Compound & Space group & System & Functional & Minimum optical phonon frequency ω$_{min}$ at the Γ point (imaginary modes negative) [1/cm] \\
\hline
Ti$_{2}$S$_{2}$SeTe & P3m1, #156 & - & r²SCAN+rVV10 & 31.71 \\
Fe$_{7}$Pt & Im-3m, #229 & cell parameters taken from Fe$_{7}$Ni & SevenNet-0 (machine-learned potential) & -76.73 \\
ZnInNO & Pmc2$_{1}$, #26 & - & r²SCAN & 78.54 \\
Hf$_{2}$GaAl & Fm-3m, #225 & - & HSE06 & 110.3 \\